Computed values

Calculations on Zr2CoGe in P21/m, #11 with r²SCAN+rVV10 yield a volume of 17.6 Å³ per atom.
With DFT-PBEsol, we obtain for sulfur(IV) oxide (SO2) in Ima2, #46 (remark: doubtful) an energy of formation of -1.06 eV per atom.
With DFT-PBEsol, we obtain for HfNb5 in C2/m (on the lattice of TiNb5) (remark: without LO-TO splitting) a top optical phonon of 205 cm⁻¹.
Calculations on HfTi2S6 in P-31m, #162 with DD-RSH-CAM yield a calculated smallest direct gap of 1.732 eV.